DFT results

[PBEsol] CoB (Pnma), +1.6% biaxial strain in the (001) plane, other dimensions held: min. optical phonon freq. at Γ (imag. as negative) = 187.7 cm-1
[rVV10] GaAl3N3As (Cm), at 4 GPa: density of electronic states g(E) within roughly 0.2 eV on either side of the Fermi level = 0.080 states/eV per atom
[HSE06] NaCaLaF6 (P3): min. optical phonon freq. at Γ (imag. as negative) = 93.04 cm-1
[r2SCAN+rVV10] VTe2 (P-6m2) (remark: without LO-TO splitting): highest-frequency Γ mode without LO–TO splitting = 301 cm-1